| formula | system | functional | Si 3p share of the extra electron's orbital in the rearranged anion [%] | Si 3s share of the extra electron's orbital in the rearranged anion [%] | H 1s share of the extra electron's orbital in the rearranged anion [%] | C 2p share of the extra electron's orbital in the rearranged anion [%] | root-mean-square radius of the extra electron's orbital in the rearranged anion [Å] |
|---|---|---|---|---|---|---|---|
| gaseous SiCpH2 | name: (cyclopentadienyl)dihydridosilicon | ωB97M-V//ωB97X-D3(BJ) | 65 | 22 | 7 | 5 | 1.8 |